First-principles data

surface reaction CCHCHCHC(C)CHC_ads → CCHC(C)CHCHCC_ads + H_ads on Ru(0001) with 3.9 × 10¹⁴ cm⁻² of preadsorbed O, 1.02 nm² cell by RPBE//rev-vdW-DF2 (remark: not checked against measurements; the layer rearranges into a higher form than its reference, and a lower one may exist) => reaction energy with each species adsorbed separately 1.04 eV